Calculations on Sb23Ge21Te56 glass with r2SCAN+rVV10 (remark: a learned potential made the glass; this method failed its lab check; its conductivities tend to be low) yield a Allen-Feldman thermal conductivity (100 K) of 0.154 W/(m K), a Allen-Feldman thermal conductivity (150 K) of 0.161 W/(m K), a Allen-Feldman thermal conductivity (200 K) of 0.163 W/(m K), a Allen-Feldman thermal conductivity (250 K) of 0.165 W/(m K), a Allen-Feldman thermal conductivity (400 K) of 0.166 W/(m K) and a Allen-Feldman thermal conductivity (500 K) of 0.166 W/(m K).